Ca3BeN2O in P4/mmm by r²SCAN (remark: without LO-TO splitting) => top zone-centre optical mode 1254 1/cm
Sc3ZnN in P63/m by WC => DOS within ~0.2 eV of E$_F$ 0.523 states/eV per atom
PdTi in #129 by r²SCAN (remark: without LO-TO splitting) => top zone-centre optical mode 271 1/cm
BeZnSnPbAs4 in I-4 by MACE-MPA-0 (machine-learned potential) => elastic-constant Debye temperature T$_D$ 236.3 K
Cu$_2$TiCa in #123 by PBEsol => total magnetic moment per atom 0.09 μB per atom
rhombohedral perovskite CuLaO$_3$, ε_[11-20] = +2.4%, uniaxial by WC => DOS within ~0.2 eV of E$_F$ 0.277 states/eV per atom, E(ε) − E(0) 2.159 meV atom⁻¹, σ (uniaxial, tension positive) 3.431 GPa
CuHg$_5$ in #123 by PET-OMAD-S (machine-learned potential) => formation energy per atom 0.06 eV/atom
TaK$_2$SCl$_5$ in #107 by PBEsol (remark: without LO-TO splitting) => top zone-centre optical mode 465 1/cm
AgNaS in #216 by HSE06 => calculated energy band gap 1.39 eV
Cu$_3$Pt$_2$Co in #63 by HSE12 => calculated energy band gap 0.00 eV
Ga$_2$InBAs$_4$ in #160, (0001) in-plane biaxial strain of -1.6% by GFN1-xTB (tight binding) => E(ε) − E(0) 4.179 meV atom⁻¹, half-trace of the in-plane stress tensor (compression negative) -2.040 GPa
MoGaO$_4$F in #129, pressure: 12 GPa by r²SCAN (remark: without LO-TO splitting) => top zone-centre optical mode 1052 1/cm